Simulation summary

When the gas-phase reaction TaEtF4 → TaF4 + Et is calculated with a collision-limit estimate on CCSD(T)//PBE0-D3(BJ) (remark: not checked against measurements), the maximum possible log10 k∞ at 200 °C, k∞ in s⁻¹ is -11.1, the maximum possible log10 k∞ at 300 °C, k∞ in s⁻¹ is -5.8 and the maximum possible log10 k∞ at 400 °C, k∞ in s⁻¹ is -2.0.

We ran PBEsol on HSE06 geometries on the model's 3 Si atoms bonded to three Si and one O in the Si in a stack of SiO₂/Si(001) (biaxial strain: 1.5%, compressive) (remark: atoms' shifts narrowly missed their lab check; one small model of the interface; the frozen core made Si's shifts 12% too large in test molecules) and found that its mean initial-state ΔBE(Si 2p) relative to the Si interior average is 0.34 eV, its minimum initial-state Si 2p core-level shift relative to the mean line inside the Si is 0.10 eV and its maximum initial-state contribution to the Si 2p binding-energy shift relative to the average line in the Si interior is 0.57 eV.

When L12 Al3Zr(111) with one adsorbed C atom per cell (116 Å² surface cell) is calculated with PBEsol + Boltzmann transport (remark: the same calculation in r2SCAN missed its lab check on pure metals; a wider cell would probably scatter more), the complement of the specularity parameter, 1 - p (0 for specular scattering) is 0.636, the dρ/d(1/t) per surface in the thick-film limit is 10.95 μΩ cm nm, the σ_diff per defect is 14.1 Å² and the added resistivity × thickness versus the clean surface, scaled to one defect per nm² is 2.43 μΩ cm nm.

When vanadium substituting for tungsten in 2H-tungsten disulfide (P6₃/mmc, No. 194) is calculated with r2SCAN+rVV10, the net atomic charge of V from Bader analysis, defect charge state -1 is 1.44 e.

We ran r2SCAN+rVV10 on the reaction O-Sn(NMe2)3* + NH2 → O-Sn(NMe2)2(NMeCH2)* + NH3 (hydrogen abstraction by a radical; following O-H* + Sn(NMe2)4 → O-Sn(NMe2)3* + HNMe2; the grafted Sn is bonded to one O of the surface) on α-cristobalite SiO₂(101) surface with a single-silanol density of 4.9 nm⁻² (periodic surface cell, 1.63 nm²) (remark: not checked against measurements) and found that its E_ads before reaction (negative = bound) is -0.16 eV, its energy change on going from the separated reactants to the separated products is -0.82 eV, its energy change from separated reactants to products still adsorbed on the surface is -1.41 eV and its ΔE_des of the gaseous product is 0.60 eV.

When aniline adsorbed on fluorinated wurtzite ZnO(10-10), with 11.9 F per nm² (non-dissociative adsorption, θ = 0.75 nm⁻²) is calculated with HSE06-D3//r2SCAN+rVV10 (remark: not checked against measurements; the surface is metastable, as it has a lower form; a bond of the surface opens), the adsorption energy E_ads (negative = exothermic) is -1.32 eV.

We ran r2SCAN+rVV10 on wurtzite AlN with Ge on 12.5% of the cation sites and compensating vacancies on 4.17% of the cation sites (stress-free, one quasi-random Al40Ge6N48 cell, uniform polarization reversal through the layered hexagonal structure) and found that its volume per cation site (TS) is 19.58 Å^3, its c/a ratio in the transition-state geometry is 1.274 and its computed energy band gap (at the transition state) is 3.00 eV.

We ran HSE06 on r2SCAN geometries on an In atom (bonded to 5 O; 3.74 Å from the defect) at an O vacancy (charge +2; the missing O was bonded to 1 In, 1 Ga and 1 Zn; nearest metals In at 2.3 Å, Zn at 2.5 Å, Ga at 2.7 Å, In at 3.4 Å and In at 3.5 Å) in amorphous mixed oxide of indium, gallium and zinc in the atomic proportions 1:1:4 (remark: such values missed their lab check, which had only other elements; a learned potential made the glass) and found that its C_Q(¹¹⁵In) is -158 MHz.

When the gas-phase dissociation SnMe2(vinyl)⁻ → SnMe(vinyl)⁻ + CH3 is calculated with ωB97M-V//ωB97X-D3(BJ) (remark: not checked against measurements), the dissociation energy at 0 K is 2.43 eV.

When an O atom (bonded to 2 Ga and 1 Zn; 1.77 Å from the defect) at interstitial H (charge -1; as a hydroxyl; nearest metals Ga at 2.5 Å, Ga at 2.7 Å, In at 2.8 Å, Ga at 3.2 Å and Zn at 3.2 Å) in non-crystalline InGaZnO₄ is calculated with r²SCAN (remark: such values missed their lab check; a learned potential made the glass; it may ionize in a larger cell; metals trap two of the electrons, and in HSE06 such forms are almost never as stable as charge +1; includes a lasting rearrangement of the glass), the C_Q(¹⁷O) is 3.20 MHz and the η_Q is 0.73.

We ran vdW-DF2 on DMAC (AlMe2Cl) on bare Ru(0001) (non-dissociative adsorption, θ = 0.99 nm⁻²) (remark: the same calculation in r2SCAN+rVV10 missed its lab check; at best metastable, as a reacted form is lower in r2SCAN+rVV10) and found that its adsorption energy relative to half a free dimethylaluminum chloride molecule, [AlMe2Cl]2 is -0.48 eV.

When a Zn atom (bonded to 4 O; 3.64 Å from the defect) at interstitial H (charge +1; as a hydroxyl; nearest metals Zn at 2.3 Å, In at 2.6 Å, In at 2.8 Å, Ga at 2.8 Å and Zn at 3.3 Å) in amorphous In-Ga-Zn oxide (In:Ga:Zn = 1:1:2) is calculated with r²SCAN (remark: such values missed their lab check; a learned potential made the glass; the sign means little, as η is near 1), the QCC C_Q for Zn-67 is -22.7 MHz and the η_Q is 0.92.

We ran HSE06 on r2SCAN geometries on an O atom (bonded to 1 Ga and 3 Zn; 3.01 Å from the defect) at an O vacancy holding one H (charge -1; as H on metal; the missing O was bonded to 1 In, 1 Ga and 1 Zn; nearest metals Zn at 1.5 Å, Ga at 1.6 Å, In at 2.4 Å, Ga at 3.1 Å and Zn at 3.3 Å) in amorphous mixed oxide of indium, gallium and zinc in the atomic proportions 1:3:2 (remark: such values missed their lab check; a learned potential made the glass; the structure isn't a minimum in HSE06; metals trap two of the electrons, and in HSE06 such forms are almost never as stable as charge +1) and found that its C_Q(¹⁷O) is -3.61 MHz.

When the etch step *Hf + *OH + HCl(g) → *Hf-Cl + H2O(g) (HCl turning OH into H2O) on monoclinic HfO₂(1̄11) slab with a hydroxylated surface, OH densities 2.3 per nm² (terminal) and 2.3 per nm² (bridging) (1.31 nm^2 surface supercell) is calculated with ωB97M-V//r2SCAN+rVV10 (remark: not checked against measurements), the E_ads before reaction (negative = bound) is -0.59 eV and the reaction energy ΔE = E(separated products) − E(separated reactants), best site found is -0.50 eV.

When grain boundary diffusion of O along the Σ7 (321)[1̄11] symmetric tilt boundary in fcc Rh is calculated with r²SCAN (remark: this method missed its lab check), the relative energy of substitutional O, referenced to the most stable O state there is 0.17 eV and the excess energy of O on an interstitial site over the most favorable O configuration there is 0.00 eV.

When the +2 charge state of the peroxide created when holes self-trap in amorphous 4:1:1 In-Ga-Zn oxide (VBM-site average, E_F = E_CBM, vs. defect-free film) is calculated with r²SCAN (remark: a learned potential made the glass; not checked against measurements, and a related check on crystals missed), the formation energy of the defect in the +2 charge state is 2.22 eV.